Computed values

Task: estimate the r2SCAN+rVV10 result for Sc3Cs2O2N2 (P21/m).
Answer: E_f -2.29 eV atom⁻¹

Q: What does r2SCAN give for La7Ba2As3Se4S2 (I4/mmm)?
A: The E_surf for the lowest-energy termination of the most easily formed face is 0.34 J/m2 and the work function of the most stable termination of the lowest-energy surface is 1.10 eV.